Calculated properties

r2SCAN+rVV10 with HSE06 band edges predicts that potassium chloride (100) on a BaMg₂As₂ (101̄1) substrate has a ΔE_v (film relative to the substrate) of -4.33 eV and a ΔE_c (film relative to the substrate) of 0.688 eV.

r2SCAN+rVV10 with HSE06 band edges gives CsHgF₃ (110) on a tin selenide (100) [Pnma] substrate a ΔE_v (film relative to the substrate) of -2.07 eV and a ΔE_c (film relative to the substrate) of -0.718 eV.

r2SCAN+rVV10 with HSE06 band edges predicts that cadmium germanium arsenide (100) on a calcium sulfide (100) substrate has a ΔE_v (film relative to the substrate) of 1.85 eV and a ΔE_c (film relative to the substrate) of -1.09 eV.

r2SCAN+rVV10 with HSE06 band edges predicts that lutetium oxide (100) on a Zr₃GeO₈ (001) substrate has a ΔE_v (film relative to the substrate) of 0.804 eV and a ΔE_c (film relative to the substrate) of 0.805 eV.

r2SCAN+rVV10 with HSE06 band edges gives tin disulfide (0001) on a tetragonal germanium dioxide (110) substrate a ΔE_v (film relative to the substrate) of 1.99 eV and a ΔE_c (film relative to the substrate) of 0.526 eV.

r2SCAN+rVV10 with HSE06 band edges predicts that gallium phosphide (111)B on an AgScSe₂ (101̄0) substrate has a ΔE_v (film relative to the substrate) of -0.736 eV and a ΔE_c (film relative to the substrate) of 0.126 eV.

r2SCAN+rVV10 with HSE06 band edges gives Fm-3m LiBr(100) on Pbam Bi2Al4O9(010) a ΔE_v (film relative to the substrate) of 0.763 eV and a ΔE_c (film relative to the substrate) of 3.04 eV.

r2SCAN+rVV10 with HSE06 band edges gives gallium(II) sulfide (0001) on an InSiTe₃ (0001) substrate a ΔE_v (film relative to the substrate) of -0.611 eV and a ΔE_c (film relative to the substrate) of 0.794 eV.

r2SCAN+rVV10 with HSE06 band edges gives strontium carbonate (101) on an orthorhombic bismuth vanadate (010) substrate a ΔE_v (film relative to the substrate) of 0.525 eV and a ΔE_c (film relative to the substrate) of 3.38 eV.

r2SCAN+rVV10 with HSE06 band edges gives Ia-3 Y2O3(110) on P63/mmc InSe(0001) a ΔE_v (film relative to the substrate) of -0.603 eV and a ΔE_c (film relative to the substrate) of 3.95 eV.

r2SCAN+rVV10 with HSE06 band edges gives Fm-3m KI(100) on Pnma Ca2Si(001) a ΔE_v (film relative to the substrate) of -4.10 eV and a ΔE_c (film relative to the substrate) of -0.0691 eV.

r2SCAN+rVV10 with HSE06 band edges predicts that magnesium fluoride (100) on a zinc pyrovanadate (110) substrate, fit 2 has a ΔE_v (film relative to the substrate) of -2.78 eV and a ΔE_c (film relative to the substrate) of 3.40 eV.

r2SCAN+rVV10 with HSE06 band edges predicts that calcium chloride (010) on a magnesium oxide (100) substrate has a ΔE_v (film relative to the substrate) of -2.38 eV and a ΔE_c (film relative to the substrate) of -2.03 eV.

r2SCAN+rVV10 with HSE06 band edges predicts that AlGaN₂ (100) [wurtzite (11-20)] on an InGa₃N₄ (010) [wurtzite (11-20)] substrate has a ΔE_v (film relative to the substrate) of -0.794 eV and a ΔE_c (film relative to the substrate) of 1.41 eV.

r2SCAN+rVV10 with HSE06 band edges predicts that I41/amd GdVO4(110) on I41/a BaAu2O4(100) (remark: 4f levels left out) has a ΔE_v (film relative to the substrate) of -1.91 eV and a ΔE_c (film relative to the substrate) of -0.457 eV.

r2SCAN+rVV10 with HSE06 band edges predicts that P-3m1 MgBr2(0001) on F-43m InSb(110) has a ΔE_v (film relative to the substrate) of -3.37 eV and a ΔE_c (film relative to the substrate) of 2.00 eV.